DFT results

ZnFe5O8 (F-43m) / PBEsol+DMFT at 600 K, paramagnetic / highest DMFT-calculated instantaneous local moment along the quantization axis 4.77 Bohr magnetons / max. long-lived local moment m_z (DMFT, PM phase) 4.7 Bohr magnetons / paramagnetic bandgap E_g calculated with DMFT 3.7 eV
LaCrTeO6 (P-31c) / PBEsol+DMFT at 600 K, paramagnetic / highest DMFT-calculated instantaneous local moment along the quantization axis 3.07 Bohr magnetons / max. long-lived local moment m_z (DMFT, PM phase) 2.9 Bohr magnetons / paramagnetic bandgap E_g calculated with DMFT 3.1 eV
Mn3O5 (P-1) / PBEsol+DMFT at 600 K, paramagnetic / highest DMFT-calculated instantaneous local moment along the quantization axis 4.83 Bohr magnetons / max. long-lived local moment m_z (DMFT, PM phase) 4.8 Bohr magnetons
FeO (I4/mmm) / PBEsol+DMFT at 600 K, paramagnetic / highest DMFT-calculated instantaneous local moment along the quantization axis 3.87 Bohr magnetons / max. long-lived local moment m_z (DMFT, PM phase) 3.8 Bohr magnetons / paramagnetic bandgap E_g calculated with DMFT 2.1 eV